Simulation summary

formula & functional & remark & segregation energy from the same defect in bulk TaN (negative if bound) [eV] \\
\hline
diffusion of the F interstitial or interstitialcy along the (11-21) twin boundary in WC-type TaN & DFT (PBEsol) & not checked against measurements & -1.32 \\